We ran MACE-MPA-0 (machine-learned potential) on GdSnO (P4/nmm) (remark: without LO-TO splitting) and found that its maximum zone-center phonon frequency (no LO-TO splitting) is 445 cm-1.
We ran DFT-PBEsol on RuCo2NiSi8 (P4/mmm) (remark: without LO-TO splitting) and found that its maximum zone-center phonon frequency (no LO-TO splitting) is 445 cm-1.
We ran DFT-PBEsol on palladium(II) selenate (PdSeO4) (C2/c) (remark: without LO-TO splitting) and found that its maximum zone-center phonon frequency (no LO-TO splitting) is 803 cm-1.
We ran DFT-PBEsol on BaCa2Zn2 (Cmmm) (remark: without LO-TO splitting) and found that its maximum zone-center phonon frequency (no LO-TO splitting) is 173 cm-1.